DFT results

SrRuO4 (P-6); DFT (r2SCAN); K_0: 29 GPa
WCrCo2B2 (Pmn21), (010) slab; DFT (r2SCAN); surface energy: 3.5 J m⁻²
Tb6ScMg22 (Fm-3m); DFT (r2SCAN) (remark: 4f moments left out); net magnetization: 0.0 μ_B/atom
BaUSiO6 (P42/m), (112) slab; the study of adsorption in HSE06 (starting from r²SCAN's structures); HSE06-calculated hydrogen adsorption energy ΔE_H: -0.37 eV